First-principles data

* rhombohedral Hf$_{3}$ZrSe$_{4}$H$_{8}$ [R3m]: DFT (PBEsol) (remark: doubtful: the gap is so narrow that the bands may be inverted) direction-averaged hole mass m$_{h}$ (harmonic mean) 0.049 mₑ
* orthorhombic RbNa$_{2}$H$_{3}$ [Immm]: DFT (PBEsol) (remark: doubtful) direction-averaged hole mass m$_{h}$ (harmonic mean) 1.656 mₑ
* hexagonal RbY$_{2}$TlS$_{4}$ [P-6m2]: r2SCAN meta-GGA direction-averaged hole mass m$_{h}$ (harmonic mean) 1.020 mₑ
* rhombohedral TiSnPtS$_{6}$ [R3]: r2SCAN+D3(BJ) direction-averaged hole mass m$_{h}$ (harmonic mean) 1.039 mₑ